DFT results

cubic La6 S8 Y1 (Fm-3m, #225)
functional: r2SCAN
product λ⟨ω²⟩ of EPC constant and mean square phonon frequency: 103 meV²
r2SCAN logarithmically averaged phonon energy ħω_log: 16.2 meV

fcc Ag
functional: r2SCAN
product λ⟨ω²⟩ of EPC constant and mean square phonon frequency: 26 meV²
r2SCAN logarithmically averaged phonon energy ħω_log, with the spin-orbit coupling correction if any: 12.1 meV

orthorhombic Ge2 Pb2 Tm5 (Cmce, #64)
functional: r2SCAN
product λ⟨ω²⟩ of EPC constant and mean square phonon frequency: 50 meV²
r2SCAN logarithmically averaged phonon energy ħω_log: 10.0 meV

orthorhombic Pd3 S1 (Cmcm, #63)
functional: r2SCAN
product λ⟨ω²⟩ of EPC constant and mean square phonon frequency: 72 meV²
r2SCAN logarithmically averaged phonon energy ħω_log, with the spin-orbit coupling correction if any: 12.6 meV